Within HSE06, Ta3BiO9 (#11) is found to have a volume of 13.0 Å3/atom.
MoVY2O6 (#14) was studied in HSE06, where its theoretical smallest direct band-gap energy E_g,dir equals 2.14 eV and its density ρ equals 6.01 g/cc.
Within r2SCAN, MnW2Ti (#216) is found to have a total magnetic moment per atom of 0.00 μ_B/atom.
Cd4TlBiAs4 (P2/m) (start: HSE06) was studied in G₀W₀@HSE06 with spin-orbit coupling, where its class margin from G₀W₀ quasiparticle energies equals 0.32 eV, its E_inv (G0W0, negative for inverted bands) equals -0.63 eV and its persistent inversion energy in the single-shot GW approximation equals -0.32 eV.
In experiments on RuTe2 (Pa-3), the density is 9.066 g/cm³ (pyrite). RuTe2 (Pa-3) was studied in r2SCAN, where its density ρ equals 8.85 g/cc, its decomposition energy (negative if stable) equals 11 meV/atom and its E_coh per atom equals 4.00 eV/atom.
Within RPBE against the same mixture relaxed again, Fe7CoAlSn (R3m) (compare: mixture) is found to have a RPBE reaction energy for formation from the competing phases of 59 meV/atom.
MoNbBaKO6 (#215) was studied in r2SCAN, where its density ρ equals 5.88 g/cc, its decomposition energy (negative if stable) equals -1 meV/atom, its E_coh per atom equals 5.92 eV/atom and its DOS at the Fermi level equals 0.06 per eV per atom.
InCuBaF7 (#15) was studied in r2SCAN+U (remark: the magnetic order is undecided), where its total magnetic moment per atom equals 0.10 μ_B/atom.
Within r2SCAN+rVV10, BiCuC2O6 (#4) is found to have a total magnetic moment per atom of 0.00 μ_B/atom.
Within r2SCAN, AlNi4Si3(10-12) surface (#187) (without spin polarization) is found to have a surface energy per unit area of 1.67 J m-2.
Within r2SCAN+U, TiTbLa2O6 (#31) is found to have a formation energy per atom of -3.69 eV/atom.
Be2AlO2N (P63mc) was studied in r2SCAN, where its density ρ equals 3.02 g/cc and its E_coh per atom equals 5.97 eV/atom.
GaCu2Ba3 (#194) was studied in r2SCAN, where its volume equals 36.7 Å3/atom.
Within r2SCAN, the (0001) surface of TiTaFe6 (R-3m) is found to have a surface energy per unit area of 2.17 J m-2.
Within r2SCAN+DMFT at 600 K, paramagnetic, Tc8Ba7O24 (#221) (double counting: following, bands: r2scan, kelvin: 600) is found to have a paramagnetic DMFT band gap of 0.0 eV and a DMFT instantaneous local magnetic moment of 2.4 μ_B.
Within r2SCAN, Fe4LuSi2 (#58) (without spin polarization) is found to have a density ρ of 8.57 g/cc, an E_coh per atom of 4.74 eV/atom and a DOS at the Fermi level of 1.455 per eV per atom.
Within AFQMC on cohesion (with the RPA's size correction), MoNaAsS (#160) is found to have a cohesive energy from auxiliary-field quantum Monte Carlo of 4.25 eV/atom and a correlation share of E_coh of 76 %.
NbGd2O5 (#99) was studied in r2SCAN, where its density ρ equals 6.08 g/cc, its decomposition energy (negative if stable) equals 183 meV/atom, its E_coh per atom equals 6.85 eV/atom and its DOS at the Fermi level equals 0.05 per eV per atom.
Within r2SCAN, ZrScThP2ON (#160) is found to have a bulk modulus B_0 of 134 GPa.
Within r2SCAN, ThSrN2 (#166) is found to have a bulk modulus B_0 of 124 GPa.
CuBiBaF7 (#12) was studied in r2SCAN, where its formation energy per atom equals -2.86 eV/atom.
Ti3ScSb4 (#166) was studied in r2SCAN+rVV10, where its formation energy per atom equals -0.63 eV/atom.
Within r2SCAN+rVV10, Mg2LaAsS5 (#2) is found to have a formation energy per atom of -1.48 eV/atom.
Within r2SCAN+rVV10, Sn3Co3As4 (#61) is found to have a density ρ of 7.83 g/cc, a decomposition energy (negative if stable) of 58 meV/atom, an E_coh per atom of 3.89 eV/atom and a DOS at the Fermi level of 0.33 per eV per atom.